Simulation summary

crystal & case & theory & remark & result \\
\hline
O$_{2}$ molecule at an interstitial site in amorphous InGaZnO with an In:Ga:Zn ratio of 3:2:1 & 0 charge state, spin-triplet O$_{2}$ molecule, neither O coordinated to a metal & r2SCAN meta-GGA & a learned potential made the glass & oxygen–oxygen bond length 1.214 angstrom; highest harmonic wavenumber of the defect with the host atoms frozen 1504 cm⁻¹; mean QTAIM charge of those O atoms -0.08 e \\
amorphous MoO3 with 4.1 OH per nm² (a model of molybdenum's native oxide) & reaction O-H* + Ru(chd)(CO)3 → O-Ru(CO)3(chd·H)* (Ru(chd)(CO)3 = tricarbonyl(1,3-cyclohexadiene)ruthenium), 1.46 nm² cell & r²SCAN+rVV10 & not checked against measurements; one patch of a glass that a learned potential made & reaction energy with the products still adsorbed, referenced to the separated reactants -1.13 eV \\
the reaction SiH2N(CH3)2* → N(CH3)2* + SiH2* on Si-terminated tetragonal WSi2(112) & - & harmonic transition-state theory on RPBE//rev-vdW-DF2 & - & log10 of the forward rate coefficient in s⁻¹ at 200 °C 8.8; log10 of the forward rate coefficient in s⁻¹ at 300 °C 9.5; log10 of the forward rate coefficient in s⁻¹ at 400 °C 10.0; 300 °C reverse rate constant per site at unit coverages, log10(k/s⁻¹) 6.5 \\
gaseous In(Me-amd)⁺ & doublet, cation of: (N,N'-dimethylacetamidinato)indium & ωB97X-D3(BJ) & - & q$_{Hirshfeld}$(In) 0.56 e; Hirshfeld charge on the N,N'-dimethylacetamidinato ligand 0.44 e; Hirshfeld spin population ρ$_{spin}$(In) 0.00; Hirshfeld spin population on the N,N'-dimethylacetamidinato ligand 1 \\
Ge solute at the Σ5(210)[001] STGB in fcc Cu & Cu-site substitution at the site of greatest compression, GB area per solute 0.86 nm² & r2SCAN meta-GGA & this method missed its lab check & E$_{seg}$ vs. substitutional solute in bulk Cu (E$_{seg}$ < 0: segregation favored) 0.02 eV \\
bare α-Al$_{2}$O$_{3}$ (0001) substrate & C atom (bonded to 2 H, O and C) of intact adsorbed EtOH, adsorbed at a surface density of 0.73 × 10¹⁴ per cm² & r²SCAN ΔSCF on r²SCAN+rVV10 geometries & not checked against measurements & core-level C 1s binding-energy shift (relative to C bonded to 2 H, O and C in gaseous EtOH) 0.24 eV; initial-state part of the C 1s shift (relative to C bonded to 2 H, O and C in gaseous EtOH) 1.24 eV; final-state (screening) part of the C 1s shift (relative to C bonded to 2 H, O and C in gaseous EtOH) -1.00 eV \\
first transition structure in the reaction where the HF$_{2}$⁻ anion cleaves the Si–N bond of Si(OH)$_{2}$F–NHSiH$_{3}$ (a molecular model of silicon nitride) in water & 3 further explicit waters, etchant at 1 mol/L, associative path; at this point: Si-F forms and H transfer & ωB97M-V/SMD//B3LYP-D4 & - & Si–N(leaving group) Wiberg bond index 0.79; IAO atomic charge at the Si centre 1.92 e; IAO charge on the leaving N -1.20 e; bond order (Wiberg) of the nascent Si–F bond 0.14 \\
Ir(C$_{2}$H$_{4}$)$_{2}$(acac)/Ir(111) adsorption system & acac: acetylacetonate & RPBE//rev-vdW-DF2 & the same calculation in rev-vdW-DF2 missed its lab check & adsorption energy (negative values indicate binding) 0.33 eV; ΔE$_{form}$ (ref. Ir(s), CH$_{4}$(g), H$_{2}$O(g), H$_{2}$(g)) 12.00 eV \\